Calculated properties

According to PET-OMAD-S (machine-learned potential), Zn2SeTe (space group I-42d, tetragonal) has a Debye temperature from elastic constants of 238.6 K.
According to MACE-MPA-0 (machine-learned potential), Ga2Al2N3P (space group Cm) has a Debye temperature from elastic constants of 548.8 K.
According to DFT (PBEsol), Sr3Na3P2Sb (space group P-62m, hexagonal) has a Debye temperature from elastic constants of 308.9 K.
According to DFT (PBEsol), Mg2Cd4STe5 (space group P3m1, trigonal) has a Debye temperature from elastic constants of 174.0 K.